Compound & Symmetry & System & expt. & Functional & Remark & Result \\
\hline
(010) CuGaSeTe surface & Cc, monoclinic & 4.1 Å film & - & GGA-PBEsol & - & IP 5.3 eV \\
corundum-type Ti2O3 & R-3c & (0001) surface, 9.3 Å film & - & GGA-PBE & - & surface formation energy 1.5 J m-2 \\
SnO2 & P3121 & (0001) surface, 8.3 Å film & - & GGA-PBE & doubtful: it includes the strain energy of another functional's geometry & surface formation energy 0.6 J m-2 \\
HfS$_2$ (hafnium disulfide) & - & two-dimensional crystal & - & GGA-PBE & - & CBM depth below vacuum 5.1 eV \\
ZnSe (zinc selenide) & - & (110)-oriented surface, 8.0 Å film & surface energy = 0.6 J/m² ((110) face, fracture energy, fracture experiments) & PET-OMat-S (machine-learned potential) & - & surface formation energy 0.3 J m-2 \\
RuNbO4 & Cmmm & - & - & r²SCAN & - & electronic DOS in a window of about ±0.4 eV centered on the Fermi energy 0.573 states/eV per atom \\
TiPt$_2$S$_2$Se$_4$ & Cm, monoclinic & two-dimensional crystal, 1 layer & - & r2SCAN+D3(BJ) & - & E$_f$ -0.6 eV atom⁻¹ \\
HfZrSn$_2$S$_8$ & Pm, monoclinic & two-dimensional crystal, 2 layers & - & optB88-vdW & - & directional harmonic mean hole mass ⟨1/m$_h$*⟩⁻¹ 0.483 m0 \\
C15 HfV$_2$ & Fd-3m, cubic & point defect Y$_{\mathrm{Hf}}$, 1 in 8 & - & LDA & - & electronic DOS in a window of about ±0.4 eV centered on the Fermi energy 1.683 states/eV per atom \\
ZrNBr (zirconium nitride bromide) & - & point defect S$_{\mathrm{Br}}$ in a sheet, 12.5% S & - & GGA-PBEsol & doubtful & net spin magnetisation per cell 1 Bohr magnetons; largest on-site spin moment 0.184 Bohr magnetons \\
(11-20) In$_2$GaAl$_2$As$_5$ surface & R3m, rhombohedral & 6.2 Å film & - & GGA-PBEsol & - & calculated bandgap energy 0.3 eV \\
Ga$_2$AlPAs$_2$ & I-4m2, tetragonal & - & - & PBE+D3 & - & electron effective mass 0.09 m0 \\
Nb$_4$S$_4$TeSe$_3$ & - & two-dimensional crystal & - & GGA-PBEsol & - & average distance from each atom to its closest neighbor 2.510 Å; thickness between the outermost atoms 3.593 Å; unit cell dimension a 6.753 Å; cell length b 11.75 Å; mean Se–neighbor distance (3 nearest neighbors) 2.594 Å; mean Te–neighbor distance (3 nearest neighbors) 2.799 Å \\
CoNi$_4$Si$_{10}$ & Immm, orthorhombic & - & - & r²SCAN & - & electronic DOS in a window of about ±0.4 eV centered on the Fermi energy 0.182 states/eV per atom \\
Ni$_3$Al$_4$ & C2/m, monoclinic & - & - & MACE-MPA-0 (machine-learned potential) & - & atomic volume 13 Å3/atom \\
SiSn & P3m1 & - & - & GGA-PBE & - & unit cell dimension a 4.254 Å; length of lattice vector c 10.66 Å \\